Calculated properties

At the DFT (r2SCAN) level, Sc<sub>2</sub>GeSe<sub>2</sub> in P4/nmm shows a net spin moment of 0.0 Bohr magnetons per atom.
At the G0W0 with spin-orbit coupling level, ScMoB<sub>4</sub> in Pbam shows a calculated energy gap of 0.4 eV.